First-principles data

With r2SCAN+rVV10, we obtain for MgBe(BH4)4 [P-4] a volume per atom of 7 Å^3/atom.